Calculated properties

orthorhombic ordered Sc$_{0.75}$In$_{0.25}$N (Cmmm, orthorhombic), +4.5% biaxial strain parallel to (001) | DSH | calculated band gap: 1.77 eV
rhombohedral Ge$_6$SiC (R3m, rhombohedral), uniaxial ε_[0001] = +1%, ε$_⊥$ = 0 | HSE06 | calculated band gap: 0.00 eV
monoclinic ordered K$_{0.5}$Li$_{0.5}$BeP (C2/m, monoclinic) | PBEsol | calculated band gap: 1.36 eV
Cs2ZnSn (Cmcm) | HISS | calculated band gap: 1.03 eV